Formula; Space group; Case; Functional; Remark; Formation energy [eV]
Sr₃Ca₄Zn; P4/mmm; neutral Ca_Sr center (site 2 of 2), vs. pure elements, 32 atoms/cell; HSE; doubtful: it includes the strain energy of another functional's geometry; -0.06